{"formula": "Ba6 H26 Mg7", "sg": "Immm", "case": "free carriers (electrons)", "xc": "HSE06 with spin–orbit coupling", "Seebeck coefficient (1e+18 cm⁻³ doping, 900 K) [μV/K]": -657, "Seebeck coefficient (1e+19 cm⁻³ doping, 900 K) [μV/K]": -459, "Seebeck coefficient (1e+20 cm⁻³ doping, 900 K) [μV/K]": -260, "Seebeck coefficient (1e+21 cm⁻³ doping, 900 K) [μV/K]": -74}
{"formula": "Ca1 Nb4 O11", "sg": "P6322", "xc": "r2SCAN", "averaged Ca self-IFC [N/m]": 83, "averaged Nb self-IFC [N/m]": 439, "averaged O self-IFC [N/m]": 217}
{"formula": "As1 Ba2 Bi1 Mg1", "sg": "Cmc21", "xc": "r2SCAN+rVV10 and r2SCAN", "remark": "signs depend on the cell's orientation", "d15 [pC/N]": 0.4, "d24 [pC/N]": -30.7, "d31 [pC/N]": 4.4, "d32 [pC/N]": -11.5, "d33 [pC/N]": 4.7}
{"formula": "TiSe3", "sg": "P21/m", "xc": "HSE06 with spin–orbit coupling", "intrinsic Seebeck coefficient at 300 K [μV/K]": -201, "intrinsic Seebeck coefficient at 600 K [μV/K]": -192, "intrinsic Seebeck coefficient at 900 K [μV/K]": -180}